Hf0.5Zr0.5O2, tetragonal, S.G. P42/nmc, N on 3.12% of anion sites, compensating O vacancies on 1.56% of O sites, lattice-matched to the polar phase's (111) plane under -2% biaxial strain, own minimum-energy orientation, cation disorder from a single Hf16Zr16O61N2 SQS | r2SCAN+rVV10 | effective coordination number of Hf 6.6 | mean bond length of Hf 2.130 Å | effective coordination number of Zr 6.7 | mean bond length of Zr 2.152 Å | effective coordination number of O 3.4 | mean bond length of O 2.141 Å
polar orthorhombic (Pca21) Hf0.5Zr0.5O2, clamped to the polar phase's (101) plane at -1% biaxial strain, in its own lowest orientation, one quasi-random Hf16Zr16O64 cell | r2SCAN+rVV10 | effective coordination number of Hf 6.8 | mean bond length of Hf 2.126 Å | effective coordination number of Zr 6.8 | mean bond length of Zr 2.139 Å | effective coordination number of O 3.4 | mean bond length of O 2.131 Å
HfO2 in the polar orthorhombic phase (space group Pca2_1, No. 29) with uncompensated V_O on 3.12% of O sites, Hf32O62 cell, energetically most favorable orientation of this phase when held to the polar phase's (001) plane at +2% equibiaxial strain | r2SCAN+rVV10 | effective coordination number of Hf 6.4 | mean bond length of Hf 2.138 Å | effective coordination number of O 3.4 | mean bond length of O 2.138 Å